Computed values

compound  symmetry  theory  electron band mass [mₑ]
TiNa2Se3  C2/m  r2SCAN  2.60